SevenNet-0 (machine-learned potential) predicts that BiGaO₃ (P6₃/mmc) (remark: without LO-TO splitting) has a highest zone-center phonon of 621 cm-1.